Computed values

When the (100) surface of Pd6ZnSi (I4/mmm) (4.0 Å film) is calculated with HSE, the calculated electronic band gap is 0.00 eV.

We ran r²SCAN on Cd replacing In (site 3 of 3) in AgIn5 (P4/mmm) (1 in 20) and found that its average DOS within approximately ±0.4 eV of the Fermi level is 0.416 states/eV per atom.

When Nb2TaAu2 (Fmmm) is calculated with r²SCAN, the volume is 17.7 Å³/atom.

We ran r²SCAN+D3(BJ)-ATM on a (100)-oriented surface of TiSiSb (P4/nmm) (10.8 Å film) and found that its average DOS within approximately ±0.2 eV of the Fermi level is 0.583 states/eV per atom.

When the (110) surface of IrNi3 (P4/mmm) (9.2 Å film) is calculated with HISS (remark: doubtful: the cells may be in different spin or electronic states, so their differences needn't come from the stated change), the magnetic moment is 1.03 μB/atom.

We ran SevenNet-l3i5 (machine-learned potential) on the (10-10) surface of NaGeP (P63mc) (12.5 Å film) and found that its surface formation energy is 0.63 J m⁻².

We ran optB88-vdW on HfAgZn14 (Amm2) and found that its average DOS within approximately ±0.4 eV of the Fermi level is 0.289 states/eV per atom.

When a (101)-oriented surface of MnRh5In4 (P4/mmm) (12.4 Å film) is calculated with HSE, the E_vac − EF is 3.73 eV.

We ran HSE on a neutral Nb antisite on the Ni site (site 3 of 3) in NbNi7 (P-6m2) (24-atom cell, Nb-rich) (remark: doubtful: it includes the strain energy of another functional's geometry) and found that its formation energy is 0.04 eV.

We ran HSE on a (001)-oriented surface of TaNb2Mo3 (Pmma) (9.6 Å film) (remark: doubtful: it includes the strain energy of another functional's geometry) and found that its surface formation energy is 3.56 J m⁻².

We ran r²SCAN on the (100) surface of TaMo (P4/nmm) (6.4 Å film) and found that its surface formation energy is 3.52 J m⁻².

When the (010) surface of AgCu5 (Cmmm) (5.5 Å film) is calculated with HISS, the average DOS within approximately ±0.2 eV of the Fermi level is 0.268 states/eV per atom.

When the (11-20) surface of CdSnAsSb (R3m) (8.9 Å film) is calculated with GGA-PBEsol, the CBM depth below vacuum is 4.43 eV.

When the (100) surface of NaPSe3 (P-1) (5.9 Å film) is calculated with PBEsol+D3(BJ), the CBM depth below vacuum is 3.95 eV.

We ran PBEsol+DMFT on Mn replacing Mo (site 1 of 2) in Ta4NbMo2C7 (Cm) (1 in 6) and found that its highest long-lived on-site d-electron moment in the paramagnetic (PM) phase is 2.765 Bohr magnetons and its largest instantaneous d-shell magnetic moment is 3.128 Bohr magnetons.

We ran DFT-LDA on a (100) slab of MnAl3 (about 9 Å thick, with In for the outermost Al) (remark: doubtful) and found that its magnetic moment is 0.15 μB/atom.